First-principles data

rev-vdW-DF2 run on H abstraction from CH₃OH* to give CH₃O* and H* on Mo(110) bearing 1.7 PhEt per nm², 1.75 nm² cell, PhEt: ethylbenzene (remark: this method missed its lab check on clean surfaces' barriers; the search may have missed a lower arrangement of the layer; the clean surface's cell may differ in width) finished: transition-state energy relative to that on the clean surface, both referenced to the gas phase = 0.13 eV
ωB97M-V//ωB97X-D3(BJ) run on the gas-phase ion-pair formation e⁻ + Bi(OtBu) → Bi⁻ + OtBu⁺ (rearranged) + e⁻ (remark: not checked against measurements) finished: reaction threshold energy from thermochemistry at 0 K = 7.00 eV
LAK on r²SCAN geometries run on a-InGaO (In:Ga = 1:1), Ga atom (bonded to 4 O at 1.82 to 1.88 Å) (the lower in coupling of 2 such), undefected host, quenched structure no. 3 (remark: such values missed their lab check; a learned potential made the glass) finished: ⁷¹Ga quadrupole coupling constant (C_Q) = -9.4 MHz
r²SCAN+rVV10 run on (100) facet of HfF₄, reaction Hf(CH3)3* + F* + CH4(g) → Hf(CH3)4* + HF(g) at a top Hf atom (originally bonded to 6 F), periodic surface cell, 1.52 nm² in area (remark: not checked against measurements) finished: ΔE of ligand uptake = 3.05 eV
transition-state theory on optB88-vdW//r²SCAN+rVV10 run on clean ruthenium (0001) surface, tetrakis(ethylmethylamido)hafnium adsorbed on a full inhibitor layer of bis(dimethylamino)dimethylsilane (bound by SiMe2(NMe2)2 → SiC6H17N2* + ½ H2; 1.9 per nm²), 1.57 nm² slab cell, gas phase at 10 Pa (remark: not checked against measurements; with estimated vibrations) finished: log10 θeq of the intact molecule at 250 °C, neglecting reactions = -7.3
r2SCAN meta-GGA run on B20 CoSi (space group P2₁3), substitutional Al on the Co site (AlCo) (remark: not checked against measurements) finished: relaxation volume = 6.9 Å^3, strain derivative of the formation energy under tensile biaxial strain in the (001) plane = -132 meV/%, dE_f/dε (uniaxial stress ∥ [100], tensile ε > 0) = -48 meV/%
transition-state theory on r²SCAN+rVV10 run on wurtzite ZnO(0001) surface hydroxylated with 5.6 OH/nm² at bridging sites, reaction O-H* + Hf(NMe2)4 → O-Hf(NMe2)3* + HNMe2 (Hf(NMe2)4 = tetrakis(dimethylamido)hafnium), 1.08 nm² slab cell, gas phase at 10 Pa (remark: not checked against measurements; the polar slab has an unscreened field) finished: Ea for desorption of the gaseous product (Arrhenius, 250 °C) = 0.73 eV, log10 of the pre-exponential factor for product desorption in s⁻¹ at 250 °C = 18.4, 250 °C desorption rate constant of the gaseous product, as log10(k/s⁻¹) = 11.3
HSE06 hybrid DFT run on AlSb (space group F-43m), Ru on Al's site finished: shortest Ru–Sb bond length, q = -1 = 2.57 Å, distance of the Ru atom from the lattice site, charge -1 = 0.02 Å, shortest Ru–Sb bond length, q = -2 = 2.60 Å, distance of the Ru atom from the lattice site, charge -2 = 0.03 Å
r²SCAN with HSE06 band edges run on α-CaF₂, substitutional Sb on the Ca site (SbCa) (remark: the host's gap may be too narrow) finished: (1+/1-) defect level above the top of the valence band = 6.81 eV, (1+/1-) defect level below the bottom of the conduction band = 2.64 eV, (1-/2-) defect level above the top of the valence band = 7.33 eV, (1-/2-) defect level below the bottom of the conduction band = 2.11 eV
r²SCAN+rVV10 run on Ti(NMe2)4 adsorbed on hydroxylated hexagonal La2O3(0001), with 10.0 OH per nm², undissociated, 0.83 molecules/nm² (remark: one of several forms of this termination; the surface is metastable, as it has a lower form) finished: shortest Ti-O bond length between adsorbate and surface = 2.19 Å, shortest hydrogen bond donated by surface O-H groups, H···N distance = 1.83 Å, largest change in Ti–N bond distance upon adsorption = 0.081 Å
optB88-vdW//rev-vdW-DF2 run on cyclo[CH₂CH₂CH₂CH₂CH₂]* on Si-terminated hexagonal MoSi₂(10-11) (remark: the same calculation in rev-vdW-DF2 missed its lab check on binding energies) finished: adsorption Gibbs free energy ΔG_ads(T, p) at T = 200 °C and p = 10 Pa, harmonic approximation = 0.62 eV, adsorption Gibbs free energy ΔG_ads(T, p) at T = 300 °C and p = 10 Pa, harmonic approximation = 0.85 eV, adsorption Gibbs free energy ΔG_ads(T, p) at T = 400 °C and p = 10 Pa, harmonic approximation = 1.08 eV
r2SCAN meta-GGA run on amorphous InGaZnO₄, Ga atom (bonded to 4 O; 3.31 Å from the defect) at an O vacancy (charge +2; the missing O was bonded to 1 In, 1 Ga and 1 Zn; nearest metals Ga at 2.3 Å, In at 2.5 Å, Zn at 2.7 Å, Ga at 2.7 Å and Ga at 3.2 Å) (remark: not checked against measurements; a learned potential made the glass; without the cell's charged background, about 0.2 eV higher per unit of positive charge; with the core hole its sign may differ) finished: initial-state ΔBE(Ga 1s) vs. the Ga mean in the defect-free film = 0.36 eV, Ga 1s binding energy shift in the initial-state approximation, relative to the same atom without the defect = 0.32 eV